First-principles data

monoclinic Tl3CaCu2F9 (C2, no. 5) / r²SCAN+U / EFG tensor eigenvalue Vzz for Ca -0.66 ×10²¹ V/m² / quadrupole asymmetry parameter for calcium 0.85 / modulus of the calcium nuclear quadrupole coupling e²Qq/h 0.655 MHz / highest Ca NQR frequency 0.129 MHz / EFG tensor eigenvalue Vzz for Cu -24.0 ×10²¹ V/m² / quadrupole asymmetry parameter for copper 0.42
Sm2Fe17N3 (R-3m) / r²SCAN (remark: 4f moments left out) / volume dependence of the magnetic moment, ∂ln m/∂ln V 0.63 / B 152 GPa